Q: What does r²SCAN molecular dynamics give for the recoil ejection of H from the surface of H-terminated Si(100)-(2×1) (one H per dimer atom) after addition of 5.1 HF per nm² (hydrogen at the very top of the slab, attached through 1 H–Si bond, recoiling perpendicularly outward, 0 K, 1.18 nm² cell) (remark: not checked against measurements)?
A: The estimated residual outward kinetic energy of H after escape, for a recoil energy of 4.345 eV is 0.15 eV and the estimated residual outward kinetic energy of H after escape, for a recoil energy of 5.693 eV is 1.61 eV.